DFT results

La2CaAs2 [No. 127] by r2SCAN+rVV10 => density of states at the Fermi level 0.31 per eV per atom
BaCo2Al9 [P6/mmm] by r2SCAN => density of states at the Fermi level 0.13 per eV per atom
SrCa7Mn6Ti2O20 [P1] by r2SCAN+U => density of states at the Fermi level 0.043 per eV per atom
In20Ni11Tb4 [No. 12] by r2SCAN => density of states at the Fermi level 0.38 per eV per atom
Sn4Ag4Ca3 [No. 71] by r2SCAN => density of states at the Fermi level 0.25 per eV per atom
Rh5Hf3 [No. 55] by r2SCAN => density of states at the Fermi level 0.39 per eV per atom
Ga4Rh5Co [No. 123] by r2SCAN => density of states at the Fermi level 0.23 per eV per atom
Sn8Ni3Mg4 [No. 115] by r2SCAN => density of states at the Fermi level 0.48 per eV per atom
ZnRhNi2 [No. 65] by r2SCAN => density of states at the Fermi level 0.87 per eV per atom
CoVHf [No. 74] by r2SCAN => density of states at the Fermi level 0.71 per eV per atom
Sn2AuPt9 [No. 123] by r2SCAN => density of states at the Fermi level 0.81 per eV per atom
PtLa2Ge3 [No. 69] by r2SCAN => density of states at the Fermi level 0.53 per eV per atom
Sc8As3SeS4 [No. 166] by r2SCAN => density of states at the Fermi level 0.44 per eV per atom
SrPtSn2 [Cmcm] by r2SCAN => density of states at the Fermi level 0.40 per eV per atom
AcCH [No. 12] by r2SCAN => density of states at the Fermi level 0.30 per eV per atom
CuHf2Ge2 [No. 12] by r2SCAN => density of states at the Fermi level 0.37 per eV per atom